DFT results

Y5Ge3N (No. 193) / r2SCAN+rVV10 / magnetic moment per atom: 0.0 Bohr magnetons per atom